DFT results

According to r2SCAN, tetragonal YLaSbO2 (space group I4mm) has a lattice constant a of 3.942 Å, a lattice constant c of 13.70 Å, a density of 5.952 g/cm³, a mean distance to the nearest neighbour of 2.524 Å and a shortest distance between two atoms of 2.241 Å.